Calculated properties

crystal & case & functional & remark & isotropic ¹⁷O hyperfine coupling [MHz] & principal ¹⁷O hyperfine value (smallest in size) [MHz] & principal ¹⁷O hyperfine value (middle in size) [MHz] & principal ¹⁷O hyperfine value (largest in size) [MHz] \\
\hline
amorphous In-Ga-Zn oxide (In:Ga:Zn = 1:2:1) & O atom (neighbours Ga at 1.89 Å (which has 4 O), Ga at 1.90 Å (4 O), Ga at 1.96 Å (3 O); 2.48 Å from the defect) at an O vacancy holding one H (charge 0; as H on metal; the missing O was bonded to 1 In, 1 Ga and 1 Zn; nearest metals Ga at 1.8 Å, Zn at 2.2 Å, In at 2.5 Å, Zn at 3.2 Å and Ga at 3.2 Å) & HSE06 on r²SCAN geometries & not checked against measurements; a learned potential made the glass; this form is never the stable one in HSE06 & -115 & -103 & -103 & -138 \\